First-principles data

gaseous Ga(acac)2, name: bis(acetylacetonato)gallium | G0W0@ωB97X-D3(BJ)//ωB97X-D3(BJ) (remark: not checked against measurements) | binding energy of occupied level 31 counted down from the HOMO, degenerate levels counted once: 17.2 eV | binding energy of occupied level 32 counted down from the HOMO, degenerate levels counted once: 17.5 eV | binding energy of occupied level 33 counted down from the HOMO, degenerate levels counted once: 18.3 eV | binding energy of occupied level 34 counted down from the HOMO, degenerate levels counted once: 18.7 eV | binding energy of occupied level 35 counted down from the HOMO, degenerate levels counted once: 19.4 eV | binding energy of occupied level 36 counted down from the HOMO, degenerate levels counted once: 20.2 eV
gaseous CuH(dmap), name: (1-dimethylamino-2-propoxo)hydridocopper | G0W0@ωB97X-D3(BJ)//ωB97X-D3(BJ) (remark: not checked against measurements) | binding energy of occupied level 31 counted down from the HOMO, degenerate levels counted once: 16.4 eV | binding energy of occupied level 32 counted down from the HOMO, degenerate levels counted once: 17.1 eV | binding energy of occupied level 33 counted down from the HOMO, degenerate levels counted once: 17.2 eV | binding energy of occupied level 34 counted down from the HOMO, degenerate levels counted once: 18.9 eV | binding energy of occupied level 35 counted down from the HOMO, degenerate levels counted once: 20.7 eV | binding energy of occupied level 36 counted down from the HOMO, degenerate levels counted once: 22.9 eV
gaseous CoCl2(SMe2), name: dichloro(dimethyl sulfide)cobalt | G0W0@ωB97X-D3(BJ)//ωB97X-D3(BJ) (remark: not checked against measurements) | binding energy of occupied level 31 counted down from the HOMO, degenerate levels counted once: 26.4 eV